Calculated properties

1. K2Sb4O11 in No. 12: an optimally tuned hybrid (PBE-based, with a spin-orbit correction) calculated E_g,dir − E_g,fund (OT hybrid functional) 0.05 eV
2. Ge2Nb2O7 in No. 4: r2SCAN meta-GGA net magnetic moment μ 0.00 μB/atom
3. GaFe5 in No. 65: r2SCAN meta-GGA theoretical density 7.99 g/cm^3, E_compound − E_competing phases 23 meV/atom, cohesive energy 4.42 eV per atom, electronic density of states at the Fermi level N(E_F) 0.51 per eV per atom
4. Be2Ni3Fe in No. 123, (103)-oriented surface: r2SCAN meta-GGA (remark: on (103), O next to Be, H to Ni) dissociation barrier of adsorbed H2O (r2SCAN) 0.55 eV
5. WC-type RuB: r²SCAN+rVV10 mean atomic volume 10.0 Å3/atom
6. β-tungsten oxide (W10O29): r²SCAN+U+rVV10 (remark: the magnetic order is undecided) net magnetic moment μ 0.01 μB/atom
7. Ta3Bi2S6 in No. 193: r²SCAN+rVV10 net magnetic moment μ 0.00 μB/atom
8. Ti in P4132, no spin: r2SCAN meta-GGA ΔH_f 0.14 eV per atom